DFT results

crystal, system, functional, remark, energy change per molecule on reaction of the gas with the uncoated surface (negative if energy is released) [eV], grafting energy per unit area from the vapour onto the ungrafted surface (negative = favourable) [eV/nm²], work function of the unfunctionalized surface [eV]
bare Cu(100), "ordered monolayer of the carboxylic acid C3H6O2 (R-COOH → RCOO* + ½ H2, R = ethyl), 5.26 molecules per nm², 2 per cell", rev-vdW-DF2, not checked against measurements, -1.06, -5.6, 4.81